[r2SCAN] PbSTe, 2D slab, on the lattice of SnSTe (remark: doubtful): work function Φ = 5.33 eV
[LDA] zinc indium sulfide, 2D slab, +1.5% uniaxial strain along a shortest lattice vector (remark: doubtful): work function Φ = 6.70 eV
[PBEsol] SrZrTe6, sheet, +2.4% biaxial strain in its plane (remark: doubtful): work function Φ = 4.56 eV
[RPBE] TaWS₃Se, 2D slab, -2% uniaxial strain in its plane, at right angles to a shortest lattice vector (remark: doubtful): work function Φ = 5.43 eV
[PBEsol] TaO2, sheet: work function Φ = 6.87 eV
[BLYP] NaGaSSe, sheet (remark: doubtful): work function Φ = 5.25 eV
[PBE] TiSnSSe₃, 2D slab, +2% uniaxial strain along a shortest lattice vector: work function Φ = 5.73 eV
[r2SCAN] niobium disulfide, 2D slab, +1.5% biaxial strain in its plane: work function Φ = 5.42 eV
[PBEsol] PbSnGeTe₄, 2D slab, -0.8% biaxial strain in its plane (remark: doubtful): work function Φ = 5.13 eV
[PBE] TaMoS4, sheet: work function Φ = 5.97 eV
[HSE06] CrBi2S2Te2, sheet (remark: doubtful: this k-mesh is coarse for a metal): work function Φ = 4.06 eV
[vdW-DF-C09] TaWMoS₆, 2D slab: work function Φ = 5.82 eV
[PBEsol] Ta₄SeO, 2D slab (remark: doubtful): work function Φ = 3.76 eV
[r2SCAN] WMoSe₂Te₂, 2D slab (remark: doubtful): work function Φ = 4.42 eV
[r2SCAN] Y2C2IBr, sheet, +2% uniaxial strain along a shortest lattice vector (remark: doubtful): work function Φ = 4.50 eV
[PBEsol] WMoTe₄, 2D slab: work function Φ = 4.45 eV